Relaxed structures from a DFT study of Bi on Al's site in GaAlSb2 (P-4m2)

They can include metastable forms and reference structures, such as a clean host or a free molecule. Learned potentials proposed many of the starting structures, and made any amorphous part.

A periodic cell (Al11BiGa12Sb24, charge -2), relaxed in HSE06:
48
Lattice="-4.3383 -8.6766 -6.1288 4.3383 -8.6766 6.1288 -8.6766 4.3383 6.1288" pbc="T T T"
Al -6.39 -6.582 -3.22
Al -2.186 -10.823 -3.003
Sb -6.512 -4.477 -1.623
Sb -2.192 -13.019 -1.528
Sb -6.507 -8.647 -1.522
Sb -2.157 -8.76 -1.392
Sb -2.201 -4.226 -1.356
Ga -8.764 -4.436 -0.183
Ga -8.66 -8.629 0.049
Ga -0.091 -13.136 0.092
Ga 0.006 -8.787 0.091
Ga -4.37 -8.657 0.051
Ga -4.45 -4.263 0.075
Ga 0.014 -4.208 0.053
Sb -7.849 -2.181 0.739
Sb 0.044 -6.483 1.434
Sb 0.218 -15.245 1.612
Sb -0.033 -10.941 1.605
Sb -4.354 -10.849 1.56
Sb -8.709 -6.45 1.555
Sb -4.345 -6.471 1.55
Sb -0.005 -2.086 1.61
Sb -4.458 -2.148 1.708
Al -2.094 -6.442 2.994
Al -6.541 -10.856 3.08
Al -2.203 -10.864 3.146
Al 2.13 -10.873 3.123
Al -6.529 -6.481 3.072
Al 2.138 -6.515 3.075
Al -2.193 -2.153 3.102
Bi -9.701 -2.132 3.246
Al -6.815 -2.144 3.265
Sb -6.647 -13.068 4.537
Sb -2.167 -8.583 4.523
Sb -6.653 -8.662 4.567
Sb 2.093 -8.689 4.603
Sb -2.182 -4.333 4.613
Sb -6.513 -4.377 4.672
Sb -6.488 0.082 4.672
Ga -4.429 -8.607 5.972
Ga -0.015 -4.343 6.143
Ga -0.071 -8.731 6.172
Ga 4.239 -8.612 6.163
Ga -4.344 -4.384 6.176
Sb 0.007 -6.526 7.643
Sb -4.387 -6.574 7.679
Sb -4.356 -2.172 7.654
Al -2.177 -6.539 9.15

A periodic cell (Al11BiGa12Sb24, charge -1, net moment 1 μB), relaxed in HSE06:
48
Lattice="-4.3383 -8.6766 -6.1288 4.3383 -8.6766 6.1288 -8.6766 4.3383 6.1288" pbc="T T T"
Ga -4.371 -8.644 -6.092
Al -6.378 -6.571 -3.16
Al -2.177 -10.864 -2.994
Sb -6.505 -4.446 -1.601
Sb -2.174 -13.034 -1.495
Sb -6.524 -8.661 -1.517
Sb -2.215 -8.823 -1.357
Sb -2.221 -4.184 -1.358
Ga -8.731 -4.464 -0.141
Ga -0.037 -13.085 0.084
Ga -0.022 -8.752 0.091
Ga -4.415 -8.675 0.085
Ga -4.447 -4.286 0.076
Ga -0.007 -4.24 0.056
Sb -7.957 -2.171 0.838
Sb -8.723 -6.509 1.538
Sb 0.039 -6.48 1.47
Sb 0.208 -15.229 1.592
Sb -4.356 -10.861 1.578
Sb -0.02 -10.905 1.608
Sb -4.348 -6.48 1.559
Sb -4.359 -2.148 1.645
Sb 0.019 -2.113 1.602
Al -2.107 -6.443 3.012
Al -6.543 -10.86 3.078
Al -2.198 -10.85 3.145
Al 2.149 -10.831 3.121
Al -6.542 -6.496 3.058
Al 2.154 -6.51 3.089
Al -6.635 -2.159 3.123
Al -2.152 -2.161 3.109
Bi -9.981 -2.161 3.206
Sb -6.598 -13.063 4.55
Sb -2.149 -8.585 4.54
Sb -6.606 -8.666 4.573
Sb 2.14 -8.669 4.627
Sb -6.574 -4.353 4.622
Sb -2.181 -4.334 4.621
Sb -6.558 0.037 4.608
Ga -4.39 -8.561 5.994
Ga -4.38 -4.342 6.128
Ga -4.376 0.006 6.128
Ga -0.037 -8.701 6.163
Ga -0.012 -4.345 6.157
Sb -4.365 -2.171 7.648
Sb -4.385 -6.513 7.659
Sb 0.034 -6.521 7.662
Al -2.173 -6.528 9.142

A periodic cell (Al11BiGa12Sb24, charge +2), relaxed in DD-RSH-CAM:
48
Lattice="-4.3383 -8.6766 -6.1288 4.3383 -8.6766 6.1288 -8.6766 4.3383 6.1288" pbc="T T T"
Al -6.563 -6.513 -3.019
Sb -6.503 -4.326 -1.555
Sb -2.196 -13.017 -1.549
Sb -6.529 -8.691 -1.542
Sb -2.176 -8.849 -1.373
Sb -2.17 -4.178 -1.393
Ga -8.689 -4.407 -0.04
Ga -4.424 -8.661 0.054
Ga -4.41 -4.351 0.056
Sb -0.2 -15.182 1.369
Sb -8.461 -2.162 1.378
Sb -4.337 -10.855 1.537
Sb -0.015 -10.85 1.549
Sb -8.669 -6.519 1.542
Sb -4.324 -2.151 1.53
Sb -0.017 -2.17 1.537
Sb -4.337 -6.506 1.567
Sb 0.002 -6.509 1.573
Al -6.512 -10.844 3.048
Al -10.849 -6.545 3.03
Bi -10.842 -2.18 3.039
Al -2.183 -10.833 3.068
Al -6.512 -6.506 3.072
Al -2.169 -6.496 3.084
Al -6.448 -2.171 3.121
Al -2.174 -2.183 3.076
Sb -6.508 -13.009 4.562
Sb -6.503 -8.684 4.565
Sb -2.15 -8.674 4.581
Sb 2.144 -8.674 4.579
Sb -6.493 -4.354 4.594
Sb -2.171 -4.337 4.595
Sb -6.492 0.015 4.586
Ga -0.005 -8.661 6.138
Ga -8.674 -8.603 6.065
Ga -4.344 -8.599 6.082
Ga -4.329 -4.328 6.136
Ga -0.013 -4.33 6.128
Ga -4.344 -0.009 6.143
Ga -8.601 -4.32 6.18
Ga -8.601 -0.025 6.176
Sb -4.324 -6.493 7.665
Sb -0.005 -6.495 7.654
Sb -4.338 -2.172 7.664
Al -6.499 -6.468 9.153
Al -2.164 -6.507 9.19
Al -6.489 -2.168 9.197
Ga -4.338 -4.407 12.197

A periodic cell (Al11BiGa12Sb24, charge +1, net moment 1 μB), relaxed in DD-RSH-CAM:
48
Lattice="-4.3383 -8.6766 -6.1288 4.3383 -8.6766 6.1288 -8.6766 4.3383 6.1288" pbc="T T T"
Al -6.55 -6.516 -3.062
Sb -2.194 -13.006 -1.558
Sb -6.489 -4.34 -1.572
Sb -6.517 -8.671 -1.537
Sb -2.171 -8.871 -1.363
Sb -2.168 -4.093 -1.346
Ga -8.667 -4.403 -0.061
Ga -4.406 -8.678 0.056
Ga -4.406 -4.318 0.063
Sb -0.198 -15.189 1.348
Sb -8.441 -2.17 1.345
Sb -4.351 -10.858 1.549
Sb -8.662 -6.511 1.531
Sb -4.332 -6.499 1.547
Sb 0.019 -6.495 1.543
Sb -0.006 -10.866 1.551
Sb -4.323 -2.139 1.556
Sb 0.007 -2.133 1.565
Al -10.83 -6.522 3.045
Al -6.522 -10.849 3.061
Al -2.181 -10.831 3.065
Al -6.503 -6.502 3.067
Al -2.152 -6.481 3.058
Bi -10.835 -2.15 3.068
Al -6.462 -2.155 3.112
Al -2.16 -2.167 3.086
Sb -6.511 -13.02 4.57
Sb -6.511 -8.677 4.573
Sb -2.148 -8.652 4.562
Sb 2.146 -8.658 4.572
Sb -6.505 -4.342 4.594
Sb -2.172 -4.332 4.596
Sb -6.51 0.024 4.598
Ga -0.006 -8.668 6.13
Ga -8.693 -8.619 6.068
Ga -4.327 -8.614 6.066
Ga -4.338 -4.336 6.13
Ga -0.008 -4.329 6.127
Ga -4.343 0 6.133
Ga -8.617 -4.341 6.189
Ga -8.611 0.028 6.2
Sb -0.02 -6.5 7.644
Sb -4.342 -6.505 7.655
Sb -4.339 -2.169 7.65
Al -6.51 -6.459 9.17
Al -2.177 -6.506 9.178
Al -6.488 -2.154 9.196
Ga -4.35 -4.398 12.192

A periodic cell (Al11BiGa12Sb24), relaxed in DD-RSH-CAM:
48
Lattice="-4.3383 -8.6766 -6.1288 4.3383 -8.6766 6.1288 -8.6766 4.3383 6.1288" pbc="T T T"
Al -6.526 -6.527 -3.09
Sb -2.205 -13.025 -1.579
Sb -6.476 -4.358 -1.587
Sb -6.515 -8.671 -1.536
Sb -2.185 -8.922 -1.342
Sb -2.176 -4.085 -1.331
Ga -8.646 -4.391 -0.066
Ga -4.402 -8.705 0.071
Ga 0.031 -8.714 0.07
Ga -4.396 -4.301 0.068
Ga 0.041 -4.271 0.081
Sb -0.188 -15.201 1.341
Sb -8.405 -2.168 1.318
Sb -8.662 -6.508 1.537
Sb -4.328 -6.501 1.546
Sb 0.035 -6.49 1.517
Sb -4.373 -10.876 1.577
Sb -0.007 -10.895 1.57
Sb -4.327 -2.136 1.587
Sb 0.026 -2.111 1.595
Al -2.13 -6.473 3.032
Al -6.533 -10.867 3.09
Al -2.186 -10.835 3.072
Al 2.152 -10.84 3.059
Al -10.822 -6.521 3.064
Al -6.497 -6.506 3.065
Bi -10.804 -2.165 3.078
Al -2.149 -2.166 3.091
Al -6.478 -2.146 3.112
Sb 2.14 -8.68 4.546
Sb -2.145 -8.636 4.541
Sb -6.52 -13.046 4.582
Sb -6.521 -8.676 4.575
Sb -6.525 -4.346 4.594
Sb -2.174 -4.338 4.592
Sb -6.526 0.035 4.606
Ga -0.004 -8.682 6.125
Ga -8.718 -8.643 6.068
Ga -4.315 -8.625 6.054
Ga -4.349 -4.341 6.128
Ga -0.006 -4.34 6.132
Ga -4.345 0.002 6.133
Sb -4.362 -6.514 7.657
Sb -0.026 -6.516 7.652
Sb -4.334 -2.172 7.656
Al -2.191 -6.51 9.169
Al -6.492 -2.172 9.193
Ga -4.374 -4.395 12.188

A periodic cell (Al11BiGa12Sb24, charge -2), relaxed in DD-RSH-CAM:
48
Lattice="-4.3383 -8.6766 -6.1288 4.3383 -8.6766 6.1288 -8.6766 4.3383 6.1288" pbc="T T T"
Al -6.38 -6.585 -3.229
Al -2.187 -10.825 -3.003
Sb -6.513 -4.483 -1.631
Sb -2.189 -13.021 -1.531
Sb -6.509 -8.643 -1.531
Sb -2.164 -8.76 -1.399
Sb -2.211 -4.226 -1.362
Ga -8.768 -4.438 -0.187
Ga 0.012 -4.206 0.046
Ga -0.092 -13.144 0.1
Ga 0.004 -8.789 0.088
Ga -4.375 -8.654 0.052
Ga -8.657 -8.626 0.052
Ga -4.459 -4.259 0.078
Sb -7.835 -2.182 0.735
Sb 0.049 -6.482 1.431
Sb 0.245 -15.246 1.634
Sb -0.039 -10.942 1.612
Sb -4.353 -10.847 1.565
Sb -4.343 -6.469 1.557
Sb -8.71 -6.445 1.564
Sb -0.006 -2.087 1.616
Sb -4.459 -2.149 1.723
Al -2.089 -6.439 2.989
Al -6.539 -10.856 3.081
Al 2.126 -10.871 3.124
Al -6.528 -6.482 3.072
Al 2.139 -6.516 3.075
Al -2.193 -2.152 3.104
Al -2.206 -10.865 3.152
Bi -9.704 -2.131 3.232
Al -6.815 -2.142 3.263
Sb -6.656 -13.069 4.53
Sb -2.168 -8.58 4.517
Sb -6.661 -8.663 4.562
Sb 2.092 -8.687 4.601
Sb -2.181 -4.334 4.608
Sb -6.511 -4.376 4.664
Sb -6.485 0.084 4.665
Ga -4.433 -8.606 5.97
Ga -0.014 -4.343 6.144
Ga -0.074 -8.737 6.174
Ga 4.238 -8.607 6.171
Ga -4.342 -4.387 6.177
Sb 0.012 -6.529 7.647
Sb -4.389 -6.578 7.689
Sb -4.355 -2.173 7.658
Al -2.175 -6.539 9.147

A periodic cell (Al11BiGa12Sb24, charge -1, net moment 1 μB), relaxed in DD-RSH-CAM:
48
Lattice="-4.3383 -8.6766 -6.1288 4.3383 -8.6766 6.1288 -8.6766 4.3383 6.1288" pbc="T T T"
Ga -4.371 -8.641 -6.087
Al -6.369 -6.572 -3.166
Al -2.178 -10.867 -2.993
Sb -6.508 -4.45 -1.608
Sb -2.172 -13.037 -1.498
Sb -6.526 -8.658 -1.524
Sb -2.221 -8.826 -1.363
Sb -2.23 -4.182 -1.365
Ga -8.735 -4.468 -0.144
Ga -4.35 -13.022 0.029
Ga -0.036 -13.089 0.091
Ga -0.024 -8.753 0.09
Ga -4.42 -8.673 0.086
Ga -4.454 -4.284 0.078
Ga -0.009 -4.239 0.051
Sb -7.944 -2.17 0.829
Sb -8.725 -6.508 1.546
Sb 0.044 -6.479 1.47
Sb 0.23 -15.23 1.609
Sb -4.355 -10.859 1.583
Sb -0.025 -10.906 1.617
Sb -4.346 -6.478 1.566
Sb 0.018 -2.113 1.609
Sb -4.361 -2.148 1.657
Al -2.102 -6.442 3.009
Al -6.542 -10.86 3.078
Al -2.2 -10.85 3.15
Al 2.146 -10.828 3.121
Al -6.541 -6.496 3.058
Al 2.155 -6.51 3.088
Al -6.637 -2.159 3.122
Al -2.152 -2.161 3.111
Bi -9.97 -2.161 3.199
Sb -6.604 -13.064 4.542
Sb -2.151 -8.583 4.535
Sb -6.612 -8.667 4.567
Sb 2.14 -8.667 4.625
Sb -6.576 -4.353 4.614
Sb -2.181 -4.335 4.616
Sb -6.559 0.039 4.601
Ga -4.393 -8.557 5.992
Ga -4.381 -4.344 6.126
Ga -4.377 0.007 6.128
Ga -0.04 -8.704 6.164
Sb -4.387 -6.513 7.669
Sb 0.04 -6.523 7.667
Sb -4.363 -2.171 7.652
Al -2.17 -6.528 9.138
